| compound | case | method | result |
|---|---|---|---|
| the first transition state in the aqueous cleavage of the Si-Sb bond of SiH2(OH)-SbH2 (a cluster model of antimony-doped silicon) by OH⁻ with N(CH3)4⁺ | 3 further explicit waters, etchant at 1 mol/L, its parts already together, direct path with no adduct; at this point: Si-O forms, Si-Sb breaks and 2 H transfers | ωB97M-V/SMD//B3LYP-D4 | WBI(Si–Sb_leaving) 0.81; IAO partial charge of the central Si 0.98 e; q_IAO(leaving Sb) -0.05 e; Wiberg bond index of the forming Si–O bond 0.28 |
| second intermediate in the aqueous cleavage of the Si-Sb bond of SiF3-SbH2 (a cluster model of antimony-doped silicon) by HF2⁻ | 3 further explicit waters, etchant at 1 mol/L, associative path; at this point: adduct | ωB97M-V/SMD//B3LYP-D4 | WBI(Si–Sb_leaving) 0.68; IAO partial charge of the central Si 1.78 e; q_IAO(leaving Sb) -0.15 e |
| second intermediate in the aqueous cleavage of the Si-Sb bond of SiF3-SbH2 (a cluster model of antimony-doped silicon) by HF | 3 further explicit waters, etchant at 1 mol/L, associative path; at this point: adduct | ωB97M-V/SMD//B3LYP-D4 | WBI(Si–Sb_leaving) 0.80; IAO partial charge of the central Si 1.69 e; q_IAO(leaving Sb) -0.04 e; Si-O Wiberg bond order (new bond) 0.32 |